At the DFT (PBEsol) level, B2NP (P-4m2) (uniaxial strain ∥ [001]: +1.5%) shows a polycrystalline shear wave velocity of 8.146 km/s and a Debye temperature from elastic wave velocities of 1295 K. At the DFT (PBEsol) level, Ru3Rh (Pm-3m) shows a polycrystalline shear wave velocity of 4.183 km/s and a Debye temperature from elastic wave velocities of 581.0 K. At the DFT (PBEsol) level, AlGaP2 (P-4m2) shows a polycrystalline shear wave velocity of 3.889 km/s and a Debye temperature from elastic wave velocities of 472.2 K. At the DFT (PBEsol) level, Zn3CdS4 (P-43m) shows a polycrystalline shear wave velocity of 2.532 km/s and a Debye temperature from elastic wave velocities of 309.1 K. According to DFT (PBEsol), CuAu-ordered Al0.5Ga0.5As (P-4m2) has a polycrystalline shear wave velocity of 3.020 km/s and a Debye temperature from elastic wave velocities of 352.2 K. According to DFT (PBEsol), Pb4Se3S (Pm-3m) has a polycrystalline shear wave velocity of 1.914 km/s and a Debye temperature from elastic wave velocities of 209.2 K. According to PET-OMAD-S (machine-learned potential), IrRh (P4/mmm) has a polycrystalline shear wave velocity of 3.489 km/s and a Debye temperature from elastic wave velocities of 480.2 K. According to DFT (PBEsol), Al2Ir (P4/mmm) has a polycrystalline shear wave velocity of 3.102 km/s and a Debye temperature from elastic wave velocities of 401.5 K. According to DFT (PBE), Al4Sb3As (R3m) has a polycrystalline shear wave velocity of 2.818 km/s and a Debye temperature from elastic wave velocities of 304.5 K. At the DFT (PBEsol) level, B2AlAs3 (I-4m2) shows a polycrystalline shear wave velocity of 4.043 km/s and a Debye temperature from elastic wave velocities of 523.5 K. According to PET-OMAD-S (machine-learned potential), YLuV2O8 (I-4m2) has a polycrystalline shear wave velocity of 3.115 km/s and a Debye temperature from elastic wave velocities of 441.3 K. According to PET-OMAD-S (machine-learned potential), ordered Hf0.5Zr0.5Ni2Si2 (Cmmm) has a polycrystalline shear wave velocity of 2.913 km/s and a Debye temperature from elastic wave velocities of 410.2 K. At the DFT (PBEsol) level, fluorite-type ScH2 (Fm-3m) (remark: doubtful) shows a polycrystalline shear wave velocity of 4.859 km/s and a Debye temperature from elastic wave velocities of 775.4 K. According to DFT (PBEsol), Si2CSn (Fmm2) (uniaxial strain ∥ [001]: +1%) has a polycrystalline shear wave velocity of 3.547 km/s and a Debye temperature from elastic wave velocities of 443.3 K. According to DFT (PBEsol), ordered Sc0.5Al0.5N (P4/nmm) ((001) biaxial strain, ε = +1.6%) has a polycrystalline shear wave velocity of 6.234 km/s and a Debye temperature from elastic wave velocities of 946.9 K. According to DFT (PBEsol), AlBP2 (R3m) (uniaxial strain ∥ [0001]: +0.8%) has a polycrystalline shear wave velocity of 5.269 km/s and a Debye temperature from elastic wave velocities of 690.6 K. According to DFT (PBEsol), ordered Sr2.5Ca0.5NBi (I4/mmm) has a polycrystalline shear wave velocity of 2.680 km/s and a Debye temperature from elastic wave velocities of 293.0 K. According to DFT (PBEsol), CuAu-ordered Ga0.5Al0.5N (P-4m2) has a polycrystalline shear wave velocity of 4.861 km/s and a Debye temperature from elastic wave velocities of 725.0 K. At the DFT (PBEsol) level, zinc-blende gallium antimonide (F-43m) (uniaxial strain ∥ [111]: +0.75%) shows a polycrystalline shear wave velocity of 2.354 km/s and a Debye temperature from elastic wave velocities of 254.4 K. In experiments on unstrained GaSb (F-43m), the transverse speed of sound is 2.52 km/s and the Debye temperature is 267 K. At the DFT (PBEsol) level, B2AsSb (P-4m2) ((001) biaxial strain, ε = +2.4%) shows a polycrystalline shear wave velocity of 4.165 km/s and a Debye temperature from elastic wave velocities of 538.1 K. According to DFT (PBEsol), SiGe (Pmma) has a polycrystalline shear wave velocity of 3.777 km/s and a Debye temperature from elastic wave velocities of 448.9 K. According to DFT (PBEsol), ZnHg3Te4 (P-43m) has a polycrystalline shear wave velocity of 1.454 km/s and a Debye temperature from elastic wave velocities of 151.8 K. At the DFT (LDA) level, ordered Ba0.25Sr0.75O (Pm-3m) shows a polycrystalline shear wave velocity of 3.164 km/s and a Debye temperature from elastic wave velocities of 404.1 K. At the DFT (PBEsol) level, ordered MgSe0.75S0.25 (Pm-3m) shows a polycrystalline shear wave velocity of 3.462 km/s and a Debye temperature from elastic wave velocities of 423.6 K. According to DFT (PBEsol), Be4Te3Se (P-43m) has a polycrystalline shear wave velocity of 2.945 km/s and a Debye temperature from elastic wave velocities of 353.1 K. At the DFT (PBEsol) level, beryllium sulphate (I-4) ((001) biaxial strain, ε = +2%) shows a polycrystalline shear wave velocity of 3.657 km/s and a Debye temperature from elastic wave velocities of 517.3 K. According to DFT (PBEsol), BaSrAl8 (Cmmm) has a polycrystalline shear wave velocity of 2.927 km/s and a Debye temperature from elastic wave velocities of 344.8 K. According to DFT (PBEsol), Al4As3Sb (I-42m) has a polycrystalline shear wave velocity of 3.057 km/s and a Debye temperature from elastic wave velocities of 349.2 K. At the DFT (PBEsol) level, TiSiC2 (P3m1) (uniaxial strain ∥ [1-100]: +2%) shows a polycrystalline shear wave velocity of 4.620 km/s and a Debye temperature from elastic wave velocities of 680.5 K. According to DFT (LDA), Al3P2N (Imm2) has a polycrystalline shear wave velocity of 4.806 km/s and a Debye temperature from elastic wave velocities of 630.6 K. According to PBE+D3(BJ), GaAlO3 (R3m) ((0001) biaxial strain, ε = -1%) has a polycrystalline shear wave velocity of 3.229 km/s and a Debye temperature from elastic wave velocities of 492.1 K. At the DFT (PBEsol) level, wurtzite AlN (P63mc) (-1% biaxial strain in the (0001) plane) shows a polycrystalline shear wave velocity of 6.061 km/s and a Debye temperature from elastic wave velocities of 921.8 K. In the lab, unstrained AlN (hexagonal, P63mc) shows a Debye temperature of 950 K (from elastic constants, from polycrystalline elastic constants). In the lab, unstrained AlN (wurtzite, P63mc) shows a transverse speed of sound of 6333 m/s.